ordered Sr₀.₅Ca₀.₅F in R-3m by optB86b-vdW -> density of states within about 0.2 eV of the Fermi level 0.239 states/eV per atom
ZrTiMoCu in F-43m by EAM (force field) -> shear modulus (Hill average) 47.12 GPa, Young's modulus (Hill average) 126.3 GPa, elastic constant C11 165.8 GPa, elastic constant C12 114.3 GPa, elastic constant C44 70.56 GPa, Poisson's ratio (Hill average) 0.340
SrZn₂SnGe in I4mm by HSE06 (remark: without LO-TO splitting) -> highest zone-center phonon 209 cm-1
tetragonal YPO₄ by r2SCAN -> shear modulus (Hill average) 67.09 GPa, Young's modulus (Hill average) 175.2 GPa, elastic constant C11 279.8 GPa, elastic constant C12 30.65 GPa, elastic constant C13 99.75 GPa, elastic constant C33 376.0 GPa
K₂MnCl₄Br₂ in I4/mmm, (001) biaxial strain, ε = +1.2% by r²SCAN+SOC -> magnetic moment 0.3 μB/atom
HfSnO₄ in Cmmm, at 6 GPa by LDA -> computed band gap 2.5 eV
NbPtAl₂ in P4/mmm, -1.5% [001] uniaxial strain by HSE06 -> lowest optical phonon at the zone centre (negative if imaginary) 98.87 cm⁻¹
Li₂RhO₂F in P-3m1 by HSE06 -> computed smallest direct gap 3.712 eV
PbCl2 in P21/m, +1% biaxial strain in the (100) plane by r2SCAN -> lowest optical phonon at the zone centre (negative if imaginary) 37.74 cm⁻¹
LiFeSn₂O₆ in R3 by r²SCAN+rVV10 (remark: not the ground state) -> formation energy -1.9 eV/atom
Hf₃TaO in Pm-3m, +1.5% [110] uniaxial strain by r²SCAN+SOC -> computed band gap 0.0 eV
Ta3VW2C3 in P3m1 by r²SCAN+rVV10 -> formation energy -0.4 eV/atom
Fe₃Pt₃Sb₂As in P-6 by HSE06 -> computed band gap 0.0 eV
CdAlSbS in R3m by HSE06 -> computed smallest direct gap 1.038 eV
Ir₄As₄TeSe₃ in R3 by PBEsol -> computed band gap 1.0 eV
ScAgZnAl in F-43m, (001) biaxial strain, ε = +1% by HSE06 (remark: doubtful: the average over energy may be far from the value at the Fermi level itself, and can even change the other way) -> density of states within about 0.2 eV of the Fermi level 0.269 states/eV per atom